DFT results

formula  system  theory  remark  energy of the transition state less that on the clean surface, both relative to the gas [eV]
loss of one H atom from adsorbed HCOOH to the Mo(110) surface, leaving COOH* and H*, at a (CH3)3CN precoverage of 2.9 per nm²  1.75 nm² cell  RPBE//rev-vdW-DF2  the clean surface's cell may differ in width  0.51
the reaction Ru(C2H5)Cp(CO)2* → Ru(C2H5)Cp(CO)* + CO* on Ru(10-15) precovered with 1.8 (Cp) per nm²  1.69 nm² cell  optB88-vdW//rev-vdW-DF2  the same calculation in rev-vdW-DF2 missed its lab check on clean surfaces' barriers; it binds differently on the clean surface  -0.02
the reaction Ir(CH2CHCH2)(CO)3* → Ir(CH2CHCH)(CO)3* + H* on Ir(111) precovered with 3.1 CH2CHCH2 per nm²  1.61 nm² cell  optB88-vdW//rev-vdW-DF2  the same calculation in rev-vdW-DF2 missed its lab check on clean surfaces' barriers; the barrier may be far too high, as the path may not begin at the reactant's lowest pose; it binds differently on the clean surface  1.07
HCOOH* → COOH* + H* on Rh(111) precovered with 9.9 F/nm²  1.01 nm² cell  optB88-vdW//rev-vdW-DF2  the same calculation in rev-vdW-DF2 missed its lab check on clean surfaces' barriers; the barrier may be too high, as the path starts above the reactants' lowest state; the clean surface's value is doubtful  -0.04